Computed values

isolated neutral Zr–Tc diatomic system, unrestricted formalism, lowest electronic state obtained | scalar-relativistic r²SCAN | ⟨S²⟩(R = 1.3 Å): 0.75 | ⟨S²⟩(R = 1.4 Å): 0.75 | ⟨S²⟩(R = 1.5 Å): 0.75 | ⟨S²⟩(R = 1.6 Å): 0.75 | ⟨S²⟩(R = 1.8 Å): 0.75 | ⟨S²⟩(R = 2 Å): 1.09
an isolated pair of neutral F and Al atoms, lowest electronic state found, spin-unrestricted | scalar-relativistic r²SCAN | ⟨S²⟩(R = 0.8 Å): 0.00 | ⟨S²⟩(R = 0.9 Å): 0.00 | ⟨S²⟩(R = 1 Å): 0.00 | ⟨S²⟩(R = 1.1 Å): 0.00 | ⟨S²⟩(R = 1.2 Å): 0.00 | ⟨S²⟩(R = 1.3 Å): 0.00